Computed values

Q: What does GGA-PBE give for the (0001) ordered Sn0.5Ge0.5 surface (R-3m, no. 166) (7.2 Å film with H-terminated surfaces)?
A: The surface energy relative to the bulk and H2 molecules is 0.412 J/m².

Q: What does GGA-PBE give for the (111) C surface (Fd-3m, no. 227) (16.5 Å film with H-terminated surfaces)?
A: The surface energy relative to the bulk and H2 molecules is -0.971 J/m².

Q: What does GGA-PBE give for the (110) beta-SiC surface (12.3 Å film with H-terminated surfaces)?
A: The surface energy relative to the bulk and H2 molecules is -0.176 J/m².

Q: What does GGA-PBEsol give for the (010) SnSi5 surface (Imm2, no. 44) (5.9 Å film with H-terminated surfaces)?
A: The surface energy relative to the bulk and H2 molecules is 0.180 J/m².

Q: What does GGA-PBEsol give for the (11-20) ordered Sn0.25Si0.75 surface (P3m1, no. 156) (6.0 Å film with H-terminated surfaces)?
A: The surface energy relative to the bulk and H2 molecules is 0.152 J/m².

Q: What does rSCAN give for the (110) surface of Ge (Ia-3) (4.9 Å film, hydrogen-capped) (remark: doubtful: it includes the strain energy of another functional's geometry)?
A: The surface energy relative to the bulk and H2 molecules is 0.276 J/m².

Task: estimate the GGA-PBE result for the (110) zincblende SnC surface (5.4 Å film with H-terminated surfaces).
Answer: surface energy relative to the bulk and H2 molecules -0.241 J/m²

Task: estimate the GGA-PBE result for the (10-10) wurtzite Si0.5Ge0.5 surface (P63mc, no. 186) (10.2 Å film with H-terminated surfaces) (remark: doubtful: it includes the strain energy of another functional's geometry).
Answer: surface energy relative to the bulk and H2 molecules 0.218 J/m²

Q: What does GGA-PBEsol give for the (100) ordered Ge0.75Si0.25 surface (P-4m2, no. 115) (5.9 Å film with H-terminated surfaces)?
A: The surface energy relative to the bulk and H2 molecules is 0.310 J/m².

Task: estimate the LAK result for the (10-11) R8 Si surface (R-3, no. 148) (10.5 Å film with H-terminated surfaces) (remark: doubtful: it includes the strain energy of another functional's geometry).
Answer: surface energy relative to the bulk and H2 molecules -0.126 J/m²

Task: estimate the GGA-PBE result for the (010) SnSi2Ge3 surface (Imm2, no. 44) (18.4 Å film with H-terminated surfaces).
Answer: surface energy relative to the bulk and H2 molecules 0.242 J/m²

Task: estimate the GGA-PBEsol result for the (11-20) surface of SnGe4Si (P3m1) (4.1 Å film, hydrogen-capped).
Answer: surface energy relative to the bulk and H2 molecules 0.294 J/m²

Q: What does LDA give for the (11-20) surface of Si3Ge2Sn (P3m1) (8.1 Å film, hydrogen-capped) (remark: doubtful: it includes the strain energy of another functional's geometry)?
A: The surface energy relative to the bulk and H2 molecules is 0.003 J/m².

Q: What does PET-OMat-S (machine-learned potential) give for the (001) SnGeSi surface (C2/m, no. 12) (10.6 Å film with H-terminated surfaces)?
A: The surface energy relative to the bulk and H2 molecules is 0.481 J/m².

Q: What does MACE-MPA-0 (machine-learned potential) give for the (0001) Sn surface (P63/mmc, no. 194) (15.3 Å film with H-terminated surfaces)?
A: The surface energy relative to the bulk and H2 molecules is 0.303 J/m².

Q: What does GGA-PBEsol give for the (100) GeSi5 surface (Imm2, no. 44) (7.8 Å film with H-terminated surfaces)?
A: The surface energy relative to the bulk and H2 molecules is 0.209 J/m².